The reaction Al(OCH3)2* + F* + Si(CH3)3(OCH3)(g) → Al(OCH3)3* + SiF(CH3)3(g) at a top Al atom (originally bonded to 2 O and 2 F) on amorphous Al2O3 with 7.2 F per nm² (1.11 nm² cell) was studied in RPBE//r2SCAN+rVV10 (remark: not checked against measurements; a state may be metastable; one patch of a glass that a learned potential made; the surface is metastable, as it has a lower form), where its reaction energy of the ligand's uptake equals 0.54 eV.

Within r2SCAN+rVV10, the reaction Ga* + CH3COOH(g) → Ga(CH3COO)* + H* (on O) at a top Ga atom (originally bonded to 3 O) on bare β-Ga2O3(010) (1.37 nm² cell) (remark: not checked against measurements; the surface is metastable, as it has a lower form) is found to have a reaction energy of the ligand's uptake of -3.59 eV.

The reaction Ag(NH3)* + NH3(g) → Ag(NH3)2* at a top Ag atom (originally bonded to 4 Cl) on (100) AgCl surface (1.81 nm² cell) was studied in RPBE//r2SCAN+rVV10 (remark: not checked against measurements; a state is an ion pair, not a neutral adsorbed molecule; a state may be metastable; the whole slab distorted, so it may not be the real surface), where its reaction energy of the ligand's uptake equals -0.64 eV.

The reaction Zr* + F* + SiCl4(g) → ZrCl* + SiFCl3(g) at a top Zr atom (originally bonded to 6 F) on β-phase ZrF4(-111) (1.80 nm² cell) was studied in HSE06-D3(BJ)//r2SCAN+rVV10 (remark: not checked against measurements), where its reaction energy of the ligand's uptake equals -0.24 eV.

The reaction Zr(acac)* + F* + Hacac(g) → Zr(acac)2* + HF(g) at a top Zr atom (originally bonded to already come out onto the surface, 6.4 Å from its site, and has 6 F) on fluorinated (-111) surface of monoclinic ZrO2 with 18.0 F atoms per nm² (in a rebuilt form of the surface, 1.33 nm² cell) was studied in r2SCAN+rVV10 (remark: not checked against measurements; crowded by its periodic images; includes a rearrangement of the surface; the surface has many rebuilt forms, and lower ones may exist; the surface is metastable, as it has a lower form), where its reaction energy of the ligand's uptake equals -0.70 eV.

Within r2SCAN+rVV10, the reaction ZrH2* + F* + H2(g) → ZrH3* + HF(g) at a top Zr atom (originally bonded to 6 F) on β-phase ZrF4(100) (1.54 nm² cell) (remark: not checked against measurements) is found to have a reaction energy of the ligand's uptake of 2.22 eV.

Within rev-vdW-DF2//r2SCAN+rVV10, the reaction InBr* + F* + SiBr4(g) → InBr2* + SiFBr3(g) at a top In atom (originally bonded to 3 O and 3 F) on fluorinated bixbyite In2O3(111), with 3.4 F per nm² (1.78 nm² cell) (remark: not checked against measurements; a state may be metastable) is found to have a reaction energy of the ligand's uptake of -0.90 eV.

Within ωB97M-V//r2SCAN+rVV10, the reaction Al(HCOO)2* + F* + HCOOH(g) → Al(HCOO)3* + HF(g) at a top Al atom (originally bonded to 5 F) on amorphous-state AlF3 (1.39 nm² cell) (remark: not checked against measurements; a state may be metastable; one site of one small amorphous model) is found to have a reaction energy of the ligand's uptake of -0.23 eV.

The reaction Zn* + F* + CH3SH(g) → Zn(SCH3)* + HF(g) at a top Zn atom (originally bonded to 4 F and 1 O) on fluorinated (10-10) facet of wurtzite-phase ZnO carrying 11.9 F per square nanometre (1.34 nm² cell) was studied in HSE06-D3(BJ)//r2SCAN+rVV10 (remark: not checked against measurements; the surface is metastable, as it has a lower form), where its reaction energy of the ligand's uptake equals -0.81 eV.

The reaction HfI3* + F* + HI(g) → HfI4* + HF(g) at a top Hf atom (originally bonded to 5 F and 1 O) on amorphous HfO2 (6.7 F nm⁻²) (1.19 nm² cell) was studied in ωB97M-V//r2SCAN+rVV10 (remark: not checked against measurements; a state may be metastable; one patch of a glass that a learned potential made; the surface is metastable, as it has a lower form), where its reaction energy of the ligand's uptake equals 0.18 eV.

Within r2SCAN+rVV10, the reaction LaI2* + F* + SiI4(g) → LaI3* + SiFI3(g) at a top La atom (originally bonded to 9 F) on (0001) LaF3 surface (1.33 nm² cell) (remark: not checked against measurements) is found to have a reaction energy of the ligand's uptake of -0.65 eV.

Within HSE06-D3(BJ)//r2SCAN+rVV10, the reaction Y(C2H5)* + F* + C2H6(g) → Y(C2H5)2* + HF(g) at a top Y atom (originally bonded to 8 F) on (010) YF3 surface (1.66 nm² cell) (remark: not checked against measurements) is found to have a reaction energy of the ligand's uptake of 2.90 eV.

The reaction Sn(CF3COO)* + CF3COOH(g) → Sn(CF3COO)2* + H* (on O) at a top Sn atom (originally bonded to 5 O) on clean rutile SnO2(110) surface (1.29 nm² cell) was studied in rev-vdW-DF2//r2SCAN+rVV10 (remark: not checked against measurements; a state may be metastable; sensitive to the slab's thickness), where its reaction energy of the ligand's uptake equals -0.68 eV.

The reaction Hf(acnac)* + F* + Hacnac(g) → Hf(acnac)2* + HF(g) (acnac = 4-iminopent-2-en-2-olate) at a top Hf atom (originally bonded to 6 F) on HfF4(100) (1.52 nm² cell) was studied in HSE06-D3(BJ)//r2SCAN+rVV10 (remark: not checked against measurements; a state may be metastable), where its reaction energy of the ligand's uptake equals 0.48 eV.